Simulation summary

PET-OMat-S (machine-learned potential) run on Sc3IrZn2 in I4/mmm, tetragonal, biaxial ε∥ = +2%, (001) plane finished: E_strain = 6.154 meV per atom, mean in-plane normal stress in the tension-positive convention = 2.751 GPa
DFT-PBEsol run on Nb3Cr5C4 in P4mm, tetragonal, ISPIN = 1 finished: atomic volume = 10.9 Å³ per atom
r²SCAN0 run on Sr2Bi2O2Se3 in C2/m, monoclinic, biaxial ε∥ = +3%, (001) plane finished: computed band gap = 2.48 eV
PBEsol+SOC run on FeCo4Ga3 in P4/mmm, tetragonal finished: net magnetization = 0.66 μ_B/atom